DFT results

amorphous Ti0.56Ta0.25Bi0.19O2.03 | r²SCAN+rVV10 (remark: a learned potential made the glass) | harmonic heat capacity (100 K) 0.164 J/(g K) | harmonic heat capacity (150 K) 0.245 J/(g K) | harmonic heat capacity (200 K) 0.309 J/(g K) | harmonic heat capacity (250 K) 0.357 J/(g K) | harmonic heat capacity (300 K) 0.392 J/(g K) | harmonic heat capacity (400 K) 0.439 J/(g K)
amorphous SiBOxNy (Si:B = 91:9, O:N = 29:71) | r²SCAN+rVV10 (remark: a learned potential made the glass) | mean Born charge (B) 2.07 e | mean Born charge (N) -2.29 e | mean Born charge (O) -1.94 e | mean Born charge (Si) 3.27 e
amorphous Si88Sr7Ge5 oxide | r²SCAN with HSE06's shift (remark: a learned potential made the glass) | calculated Tauc gap 6.260 eV | refractive index at 633 nm 1.484
amorphous Ge0.22As0.19Te0.28Se0.31 | r²SCAN+rVV10 (remark: a learned potential made the glass) | harmonic heat capacity (500 K) 0.271 J/(g K) | harmonic heat capacity (600 K) 0.273 J/(g K)
amorphous As0.46Se0.54 | r²SCAN+rVV10 (remark: a learned potential made the glass) | mean Born charge (As) 1.40 e | mean Born charge (Se) -1.20 e
amorphous Ta0.55La0.25Ti0.2O2.15 | r2SCAN meta-GGA (remark: a learned potential made the glass) | static dielectric constant 20.215
amorphous Hf73Y27 oxide | r²SCAN+rVV10 (remark: a learned potential made the glass) | electronic dielectric constant 4.20 | static dielectric constant 18.3
amorphous Zn0.19Te0.81O1.81 | r²SCAN+rVV10 (remark: a learned potential made the glass) | Cahill-Pohl minimum thermal conductivity at 300 K 0.60 W/(m K) | Cahill-Pohl minimum thermal conductivity at high temperature 0.63 W/(m K) | longitudinal speed of sound 3.30 km/s | transverse speed of sound 1.84 km/s
amorphous Si0.61Ba0.39O1.61 | r²SCAN+rVV10 (remark: a learned potential made the glass; this method failed its lab check; its conductivities tend to be low) | Allen-Feldman thermal conductivity (100 K) 0.297 W/(m K) | Allen-Feldman thermal conductivity (150 K) 0.371 W/(m K) | Allen-Feldman thermal conductivity (200 K) 0.422 W/(m K) | Allen-Feldman thermal conductivity (250 K) 0.460 W/(m K) | Allen-Feldman thermal conductivity (400 K) 0.531 W/(m K) | Allen-Feldman thermal conductivity (500 K) 0.558 W/(m K)
amorphous Sb23Sn9Te68 | r²SCAN+rVV10 (remark: a learned potential made the glass; its conductivities tend to be high) | Cahill-Pohl minimum thermal conductivity at 300 K 0.23 W/(m K) | Cahill-Pohl minimum thermal conductivity at high temperature 0.24 W/(m K) | longitudinal speed of sound 2.24 km/s | transverse speed of sound 1.16 km/s
amorphous Ge0.5Te0.19Se0.31 | r²SCAN+rVV10 (remark: a learned potential made the glass) | density 5.09 g/cm³
amorphous Zr0.61Al0.39O1.805 | r²SCAN+rVV10 (remark: a learned potential made the glass; this method failed its lab check; its conductivities tend to be low) | Allen-Feldman thermal conductivity (100 K) 0.475 W/(m K) | Allen-Feldman thermal conductivity (150 K) 0.708 W/(m K) | Allen-Feldman thermal conductivity (200 K) 0.880 W/(m K) | Allen-Feldman thermal conductivity (250 K) 1.00 W/(m K) | Allen-Feldman thermal conductivity (400 K) 1.20 W/(m K) | Allen-Feldman thermal conductivity (500 K) 1.27 W/(m K)